Q: What does r2SCAN+rVV10 on rev-vdW-DF2 geometries give for an ordered monolayer of the carboxylic acid C7HF5O2 (R-COOH → RCOO* + ½ H2, R = pentafluorophenyl) on clean RuAl(110) surface (molecular coverage 2.66 nm⁻², 1 per periodic cell) (remark: not checked against measurements; r2SCAN+rVV10's magnetism here may be an artefact)?
A: The monolayer formation energy per molecule from the uncoated substrate and the vapor (negative values favorable) is -1.79 eV and the WF of the uncoated surface is 4.81 eV.

Task: estimate the r2SCAN meta-GGA result for Ti migration by the vacancy mechanism in IrAl (space group Pm-3m) (on Al's site, paired with a vacancy of Al) (remark: not checked against measurements; the ideal crystal is unstable in this method; activation energies built on it missed their lab check).
Answer: 3D migration barrier 3.58 eV and highest saddle-point energy for solute jumps, relative to the most stable solute–vacancy pair 3.58 eV

Task: estimate the rev-vdW-DF2 result for the band of the N-C stretch of CH2 bonded to C and N (mixed with the N-C stretch of CH3 bonded to N; the higher in wavenumber of 2 such; one mode per cell) at the reacting site before the step (O)2Hf(NEtMe)2* + H2O → (O)2Hf(NEtMe)(OH)* + HNEtMe (earlier: Hf(NEtMe)4 binds at O-H and loses NEtMe as HNEtMe, then the grafted group loses NEtMe as HNEtMe to another O-H) on a-SiO<sub>2</sub> with 4.1 surface OH sites per nm² (lateral cell size 1.5 nm²) (remark: not checked against measurements; one small patch, and a learned potential made the glass).
Answer: IR band intensity per simulation cell (electric field along the surface normal) 2.3 km/mol

Q: What does rev-vdW-DF2 give for Si<sub>2</sub>Cl<sub>6</sub> adsorbed on Ni/Si-terminated NiSi(111) precovered with 1.3 iPr-amd per nm² (1.54 nm² cell, iPr-amd: N,N'-diisopropylacetamidinate)?
A: The net QTAIM charge on the adsorbate is -0.04 e, the adsorbate-induced work function change is 0.18 eV and the highest-frequency harmonic mode of the adsorbate is 591 1/cm.

Q: What does HISS give for the point defect Ta<sub>i</sub> in wurtzite GaN (total magnetic moment 1 μB for q = +4 and 0 μB for q = +3, metastable configuration at q = +3) (remark: the same atoms are lower as another defect; an unsure charge correction; such values missed their lab check)?
A: The energy released on relaxing charge state +4 from the equilibrium geometry of charge state +3 to its own is 1.77 eV, the mean number of phonons emitted (Huang–Rhys factor) on relaxing in charge state +4 from the charge +3 geometry is 73, the effective harmonic phonon energy of the q = +4 potential energy curve in the +4/+3 configuration coordinate diagram is 23 meV, the energy released on relaxing charge state +3 from the equilibrium geometry of charge state +4 to its own is 0.99 eV, the mean number of phonons emitted (Huang–Rhys factor) on relaxing in charge state +3 from the charge +4 geometry is 52 and the effective harmonic phonon energy of the q = +3 potential energy curve in the +4/+3 configuration coordinate diagram is 17 meV.

Task: estimate the HISS result for P on Si's site next to a vacancy of Si in zinc-blende SiGe (space group F-43m) (an ordered alloy, net spin 2 μB at charge -1 and 1 μB at charge -2) (remark: the same atoms are lower as another defect; the spin is unsure; such barriers missed their lab check, and real ones can be far lower).
Answer: E<sub>b</sub> (Marcus), electron capture, q = -1 0.00 eV and activation barrier for capture of a hole at charge -2, Marcus model 1.00 eV

Task: estimate the r2SCAN+rVV10 result for a bilayer of H-WSeTe (Te-W-Se from the bottom) on H-WSeTe (Se-W-Te from the bottom) midway between AbA BcB and AbA CaC stacking (site letters run upward through the stack, cations lowercase and anions uppercase) (remark: not checked against measurements).
Answer: relative energy with respect to AbA BcB stacking 14.12 meV per unit cell and perpendicular distance between facing atomic planes of neighbouring layers 3.800 Å

Task: estimate the LAK on r2SCAN geometries result for an O atom (bonded to 4 In at 2.18 to 2.20 Å) in amorphous In<sub>2</sub>O<sub>3</sub> (non-defective cell, melt-quench realization 6) (remark: such values missed their lab check; a learned potential made the glass).
Answer: ¹⁷O quadrupolar coupling constant C_Q 3.18 MHz

Q: What does r2SCAN meta-GGA give for a Ga atom (bonded to 4 O; 3.86 Å from the defect) at an O vacancy with one H 3.2 Å away (charge -1; as H on metal; the missing O was bonded to 3 Ga; the metals nearest to the vacant site are Ga at 1.6 Å, In at 1.8 Å, Ga at 2.1 Å, Ga at 3.1 Å and Ga at 3.4 Å) in a-InGaO (In:Ga = 1:5) (remark: such values missed their lab check; a learned potential made the glass; metals trap two of the electrons, and in HSE06 such forms are almost never as stable as charge +1)?
A: The quadrupole interaction constant C_Q of the ⁷¹Ga nucleus is 6.9 MHz and the EFG asymmetry parameter η is 0.44.

Task: estimate the LC-ωPBE-D3(BJ)/SMD//B3LYP-D4 result for the aqueous cleavage of the Si-H bond of SiH(SiH3)(OH)-H (a cluster model of silicon) by HF2⁻ (3 further explicit waters, etchant at 1 mol/L, associative path) (remark: this method missed its lab check).
Answer: ΔG<sub>RC</sub> relative to isolated reactants (T = 25 °C) 23.9 kJ mol⁻¹, activation free energy from the separated reactants to the first transition state (Si–F bond formation) at 25 °C 61.0 kJ mol⁻¹, free energy of the adduct intermediate relative to the isolated reactants at 25 °C 33.3 kJ mol⁻¹, ΔG(TS2, Si–H cleavage + H transfer) vs. separated reactants at 25 °C 60.4 kJ mol⁻¹ and Gibbs free energy of the product complex relative to the separated reactants at 25 °C -72.2 kJ mol⁻¹

Q: What does HSE06 hybrid DFT give for the (Li<sub>Al</sub>–Ga<sub>Al</sub>) defect complex in wurtzite AlN (charge 0, spin 1, about Cs symmetry, nucleus: N with 3 Al at 1.89 to 1.92 Å and 1 Li at 2.21 Å, with the most spin)?
A: The isotropic hyperfine parameter A<sub>iso</sub> of ¹⁴N is 10.1 MHz, the ¹⁴N dipolar HFCC A<sub>dip</sub> (A∥ = A<sub>iso</sub> + 2A_dip) is 17.5 MHz, the e²Qq/h (¹⁴N) is 5.57 MHz, the EFG asymmetry parameter η is 0.02, the N↑ − N↓ in the atom's Voronoi cell is 0.752 electrons and the PAW-sphere s spin population of the atom is 0.017 electrons.

Task: estimate the harmonic transition-state theory on optB88-vdW//rev-vdW-DF2 result for the reaction Rh(CH2CHCHCH2)(Cp)* → Rh(CH2CHCHCH)(Cp)* + H* on Rh(111) precovered with 12.7 H per nm² (simulation cell of 1.57 nm² in the surface plane) (remark: the same calculation in rev-vdW-DF2 missed its lab check on clean surfaces' barriers; an adsorbate's ring lies on the surface, and has nearly left its metal; an adsorbed state may be short-lived; may be too fast, as any rise to the separated fragments isn't counted).
Answer: log10 of the forward rate coefficient in s⁻¹ at 200 °C 0.9, log10 of the forward rate coefficient in s⁻¹ at 300 °C 3.0 and log10 of the forward rate coefficient in s⁻¹ at 400 °C 4.5

Q: What does DD-PBE0 on HSE06 geometries give for Tc on Ti's site in tetragonal SrTiO3 (space group I4/mcm) (charge 0, spin 3/2, about C1 symmetry) (remark: some of the distortion may be the host's own)?
A: The integrated spin density summed over all O sites is 0.67 electrons, the integrated spin density summed over all Sr sites is 0.01 electrons, the integrated spin density summed over all Tc sites is 2.15 electrons and the integrated spin density summed over all Ti sites is 0.17 electrons.

Task: estimate the DFT (PBEsol) result for Re_Mo at a ⟨100⟩-type edge dislocation in cubic Mo (space group Im-3m, #229) (b = ⟨100⟩, line direction ⟨011⟩, slip plane (011), defect spacing of 8.9 Å along the line).
Answer: nearest-neighbor distance of Re at the dislocation core 2.51 Å, net charge of Re at the dislocation core from Löwdin population analysis 0.13 e, core-centre distance of the minimum-energy site 1.6 Å and excess Voronoi volume of the lowest-energy site, evaluated in the undecorated dislocation core -6.2 %

Q: What does r2SCAN ΔSCF on r2SCAN+rVV10 geometries give for an F atom (in F5Mo; bonded to Mo; F-Mo 1.88 Å; one of 4 alike) of reacted MoF6 (split into F5Mo (on O) and F (on Hf)) on aminated monoclinic HfO<sub>2</sub>(001) slab with 3.8 NH<sub>2</sub> and 3.8 OH per nm², both in bridge sites (surface coverage 0.95 nm⁻²) (remark: not checked against measurements; the surface is metastable, as it has a lower form; other products may be lower)?
A: The E<sub>B</sub>(F 1s) − E<sub>B</sub>(F 1s, F bonded to Mo in MoF<sub>6</sub> gas) is -3.75 eV, the initial-state contribution to the F 1s core-level shift relative to F bonded to Mo in gas-phase MoF<sub>6</sub> is -2.53 eV and the final-state effect on the F 1s core-electron binding energy shift from F bonded to Mo in gaseous MoF<sub>6</sub> is -1.22 eV.

Task: estimate the HSE06 on r2SCAN+rVV10 geometries result for a bilayer of ZrSSe (Se-Zr-S from the bottom) on SnSe2 in AbC AcB stacking (sites lettered from the bottom, anions in capitals, strained to a common lattice) (remark: not checked against measurements).
Answer: calculated energy gap 1.33 eV